DFT results

Compound; Symmetry; Method; Result
barium ytterbium niobate; Fm-3m, #225; r2SCAN meta-GGA; "absolute difference between majority- and minority-spin VBM energies 0.45 eV; spin splitting between the conduction band edges 2.07 eV"
Cs6WP4; P63mc; r2SCAN+rVV10; "hole effective mass in the ab plane 1.8 m_e; m*_h,∥c 1.3 m_e"
PdTl2ICl3; Amm2, #38; HSE06 hybrid DFT; "computed smallest direct gap 2.05 eV; computed band gap with SOC 1.52 eV; computed E_g^dir (with SOC) 1.86 eV"
NaErCl4; P2/c; r2SCAN+rVV10; "elastic constant C44 11.4 GPa; elastic constant C55 11.9 GPa; elastic constant C66 15.0 GPa; elastic constant C15 4.4 GPa; elastic constant C25 -0.9 GPa; elastic constant C35 6.9 GPa"